Task: estimate the hybrid DFT (HSE06) result for gallium sesquitelluride in I4₁md, #109.
Answer: calculated band gap E_g 1.73 eV
In experiments on Ga2Te3 (sphalerite type, F-43m), the band gap is 1.1 eV.

Q: What does DFT-PBEsol give for magnesium telluride in R3m, #160 (under 1 GPa)?
A: The lowest zone-centre optic mode frequency (negative when imaginary) is 30.92 cm⁻¹, the lattice thermal conductivity at 300 K, averaged over x, y and z is 5.904 W/(m·K), the 300 K lattice thermal conductivity (LTC) transverse to the c axis is 5.941 W/(m·K), the lattice contribution to the c-axis thermal conductivity at 300 K is 5.830 W/(m·K) and the orientation-averaged phonon thermal conductivity at 300 K for isotopically pure material is 6.054 W/(m·K).

Task: estimate the hybrid DFT (HSE06) result for MgHfAu4Zn2 in P4/mmm (remark: doubtful: it includes the strain energy of another functional's geometry).
Answer: formation energy -0.42 eV atom⁻¹

Task: estimate the DD-RSH-CAM result for CBrN in Pmmn (at 8 GPa).
Answer: calculated direct gap E_g,dir 7.470 eV

Q: What does hybrid DFT (HSE06) give for Hf2N in Pnnm?
A: The mean atomic volume is 15.4 Å3/atom.

Q: What does MACE-MPA-0 (machine-learned potential) give for Co₄HfNbSi₄ in Cmmm, #65?
A: The lowest zone-centre optic mode frequency (negative when imaginary) is 80.49 cm⁻¹.

Q: What does DFT-PBEsol give for AuInTe₄ in C2/m, #12 (remark: without LO-TO splitting)?
A: The highest-frequency Γ mode without LO–TO splitting is 157 cm⁻¹.

Q: What does HSE06+D3(BJ) give for PtCl2Br2 in P2/m (remark: doubtful)?
A: The mean atomic volume is 23.7 Å3/atom.

Q: What does SCAN give for ordered Sn₀.₂₅Si₀.₇₅ in Cm, #8 (remark: doubtful: it includes the strain energy of another functional's geometry)?
A: The formation energy is 0.13 eV atom⁻¹.

Task: estimate the DFT-PBEsol result for Cs₄ZnP₂ in R3̄m, #166.
Answer: directionally averaged hole effective mass (harmonic mean) 1.064 m0, Hill-averaged shear modulus G_H 6.77 GPa, Young's modulus (Voigt–Reuss–Hill average) 17.59 GPa, c11 25.23 GPa, c12 10.57 GPa and c13 6.51 GPa

Q: What does DD-r2SCANH give for CrSbF6 in R-3 (+1.5% shear strain between [1-100] and [0001]) (remark: doubtful: the k-points may have missed a band edge, or a crossing of bands)?
A: The calculated band gap E_g is 5.92 eV.

Q: What does DFT (LDA) give for Cr₂Zn in I4/mmm, #139 (using the Cr₂Al cell parameters) (remark: without LO-TO splitting)?
A: The highest-frequency Γ mode without LO–TO splitting is 309 cm⁻¹.